Simulation summary

| Compound | Space group | Theory | B0 [GPa] |
|---|---|---|---|
| NbMnRuSn | F-43m | r²SCAN | 173 |
| PdTeO3 | P21/m | r2SCAN+rVV10 | 42 |
| LaNi2P4 | I4/mmm | r²SCAN | 127 |
| Sr3Ag4Zn4 | Immm | r²SCAN | 47 |
| La2MnZnN | P4/mmm | r²SCAN | 80 |
| Ta2W3Mo2 | R-3m | r²SCAN | 274 |
| BaRhSb2 | Cmcm | r2SCAN+rVV10 | 69 |
| CrAsO4 | Cmmm | r2SCAN+U | 241 |